Computed values

We ran r2SCAN meta-GGA on Hf1 S5 Sr2 Zn1 [Cmc2₁] and found that its elastic modulus c44 is 28.1 GPa, its elastic modulus c55 is 35.9 GPa and its elastic modulus c66 is 34.9 GPa.